A neutral P-on-N antisite (site 2 of 4) in GaAl5N4P2 in P3m1 (36-atom cell, from the pure elements) was studied in r2SCAN meta-GGA, where its energy of formation equals 1.92 eV.
HfZrTi2S8 in #2 was studied in HSE06+D3 (remark: doubtful: the cell and its end members may not have kept one structure), where its energy of mixing ΔE_mix (reference states: ZrTiS4 and HfTiS4, both in space group C2/m) equals 0.364 meV/atom.
Cadmium incorporated on the thallium sublattice (Cd_Tl) (next to 2 At and 4 Br) in Tl4Br3At in #65 (1 out of 16) was studied in r2SCAN meta-GGA, where its calculated widest gap in the density of states around EF equals 1.355 eV and its calculated highest occupied to lowest unoccupied eigenvalue gap equals 0.409 eV.
A neutral C-on-N antisite in AgNCO in R-3 (24-atom cell) was studied in r2SCAN50, where its calculated highest occupied to lowest unoccupied eigenvalue gap equals 4.625 eV, its net magnetic moment of the simulation cell (spin only) equals 1 μB and its largest atomic spin magnetic moment equals 0.222 μB.
The (100) surface of Rh3In in Pmmn (9.0 Å film) was studied in DFT (PBEsol), where its surface energy equals 1.70 J/m2.
Ti4CrAlC2 in P-6m2 was studied in HSE06 hybrid DFT, where its calculated Eg equals 0.00 eV.
S substituting for N (site 2 of 5) in Hf3ZrTiN5 in R3m (1 in 20) was studied in r2SCAN meta-GGA, where its a-axis length equals 3.202 Å, its c equals 39.13 Å, its average distance from the impurity site to the 6 nearest atoms equals 2.455 Å and its volume change per atom equals 2.442 %.
Within BEEF-vdW, neutral interstitial fluorine (F_i) in Si5C in #36 (60-atom supercell, C-rich conditions) (remark: doubtful: it includes the strain energy of another functional's geometry) is found to have an energy of formation of -3.09 eV.
Within DFT (PBEsol), hafnium incorporated on the scandium sublattice (Hf_Sc) in Mg7Sc in #225 (1 out of 8) is found to have a DOS near EF (about ±0.4 eV) of 0.735 states/eV per atom.
Within BEEF-vdW, a freestanding sheet of Hf3Ti2S10 in #12 (layer number N = 1) is found to have an electron affinity (EA) of 5.89 eV.
Within DFT (PBEsol), a neutral palladium vacancy (V_Pd) in ScPdGa in #187 (36-atom supercell, referenced to the pure elements) (remark: doubtful) is found to have an energy of formation of 2.28 eV.
MgCdZn2Si2O8 in Pm was studied in vdW-DF (remark: doubtful: it includes the strain energy of another functional's geometry), where its energy of mixing ΔE_mix (reference states: CdZnSiO4 and MgZnSiO4, both in space group P2/m) equals 8.093 meV/atom.